DFT results

Q: What does DFT-HSE06 give for CsLiHfS3 [Cmcm, #63]?
A: The calculated direct band gap is 2.67 eV, the calculated band gap with SOC is 2.46 eV and the calculated lowest direct bandgap including spin-orbit interaction is 2.64 eV.

Q: What does DFT-r2SCAN give for Y2Fe9Al8 [R-3m, #166]?
A: The EFG tensor eigenvalue Vzz for Y is -0.61 ×10²¹ V/m² and the EFG asymmetry (Y) is 0.00.

Task: estimate the r2SCAN+rVV10 shifted to the HSE06 gap result for Hg(NO3)(OH) [P21/c, #14].
Answer: refractive index n for 589 nm light polarised at 9° to the c axis 1.73, RI at 589 nm (along b) 1.90 and principal refractive index at 589 nm (axis close to the bc-plane normal) 1.93

Task: estimate the DFT-r2SCAN result for BaNi4Sb12 [Im-3, #204].
Answer: imaginary part of the dielectric constant due to interband transitions at 0.5 eV 66, imaginary part of the dielectric constant due to interband transitions at 0.75 eV 36, imaginary part of the dielectric constant due to interband transitions at 1 eV 27, imaginary part of the dielectric constant due to interband transitions at 1.25 eV 36, imaginary part of the dielectric constant due to interband transitions at 1.5 eV 30 and imaginary part of the dielectric constant due to interband transitions at 2 eV 24